compound  system  theory  remark  Ir 4f7/2 core-level binding energy relative to E_F (calibrated against one experimental peak) [eV]  Ir 4f7/2 BE shift from the substrate signal [eV]
Ir(111), with a quarter layer of O in fcc hollows (2×2)  surface Ir atom (bonded to 9 Ir, and to C of the adsorbate; 1.0 Å below the adsorbate-free surface's top heavy atom) beside intact adsorbed dicobalt hexacarbonyl tert-butylacetylene, coverage 0.98 per nm²  RPBE ΔSCF on r²SCAN+rVV10 geometries  its lab check passed, but had no case like this; at best metastable, as a reacted form is lower  60.48  -0.33